alpha-gallium nitride, silver interstitial (Ag_i), M_tot = 1 μ_B at q = +2, M_tot = 0 μ_B at q = +1 / HISS (remark: such values missed their lab check) / photoluminescence linewidth at 0 K for recombination of a conduction-band electron with the defect in charge state +2: 0.39 eV
4H-SiC in P63mc, vanadium (V, which isn't a vacancy) on Si's site, on the quasi-cubic site of Si, net spin 0 μB at charge +1 and 1 μB at charge 0 / DD-r²SCAN (remark: such values missed their lab check) / photoluminescence linewidth at 0 K for recombination of a conduction-band electron with the defect in charge state +1: 0.43 eV / emission bandwidth at 0 K for hole capture by a center of charge 0: 0.42 eV